Simulation summary

Crystal	Symmetry	Method	Formation energy [eV atom⁻¹]	experiment
rhombohedral MgGa2SnO6	R3, no. 146	DFT-HSE06	-2.02	-
Be3N2	P213	r²SCAN+rVV10	-1.08	Be3N2 (Ia-3): formation enthalpy -569 kJ/mol (298 K)
NbWC2	Pmm2	DFT-r2SCAN	-0.16	-
orthorhombic CdSnAsP	I212121, no. 24	r²SCAN+rVV10	-0.17	-